r2SCAN+rVV10 predicts that imidazole adsorbed on bare TiN(100) (coverage 0.86 per nm², intact) has a closest bonding distance of adsorbate N to surface Ti of 2.25 Å.